HgZn2Se3 (Imm2, #44) | PET-OMAD-S (machine-learned potential) | formation energy -0.51 eV/atom
Cu2In2SSe3 (C2) | DFT (PBE) | formation energy -0.46 eV/atom
Pb4SSe2Te, two-dimensional structure | SevenNet-l3i5 (machine-learned potential) | formation energy -0.45 eV/atom
alpha-cristobalite SiO2 | SCAN (remark: doubtful: it includes the strain energy of another functional's geometry) | formation energy -3.07 eV/atom [expt.: formation enthalpy = -909.5 kJ/mol (α-cristobalite, 298 K)]
Cu2HgI4 (P-42m, #111) | DFT (PBEsol) | formation energy -0.39 eV/atom
B6As (R-3m) | DFT (PBEsol) | formation energy -0.17 eV/atom
Na4BaS2I2 (P4/mmm, #123) | DFT (PBE) (remark: doubtful: it includes the strain energy of another functional's geometry) | formation energy -1.31 eV/atom
MoReS3Se (Pm) | PBE+D3(BJ) | formation energy -0.63 eV/atom
GeSSe (P3m1) | r²SCAN+D3(BJ) | formation energy -0.26 eV/atom
LaY (R-3m, #166) | DFT (PBE) | formation energy 0.01 eV/atom
Sc5AlIn2N8 (P2) | r2SCAN meta-GGA (remark: doubtful: it includes the strain energy of another functional's geometry) | formation energy -1.48 eV/atom
NaLiZn3Te4 (P-43m, #215) | SevenNet-0 (machine-learned potential) | formation energy -0.58 eV/atom